{"compound": "Mo4SeS3Te4", "system": "Ta substituting for Mo (Ta_Mo) (next to 2 S, 1 Se and 3 Te) in a sheet, 1 in 16", "method": "LDA", "remark": "doubtful: the moment doesn't fit the electron count, so bands are partly filled on this k-mesh", "net spin moment of the cell [μB]": 0.876, "largest spin moment on one atom [μB]": 0.091}